First-principles data

compound  case  method  remark  shortest In-S distance (In with 4 neighbors) [Å]  longest In-S distance (In with 4 neighbors) [Å]  shortest In-S distance (In with 6 neighbors) [Å]  longest In-S distance (In with 6 neighbors) [Å]
In2S3 monolayer in the α-In2Se3 structural family  biaxial strain ε = -4%, relaxation started from a polar configuration, tetrahedrally coordinated metal below and octahedrally coordinated metal above  r2SCAN+rVV10  not checked against measurements; another form is lower than the polar one  2.38  2.48  2.50  2.72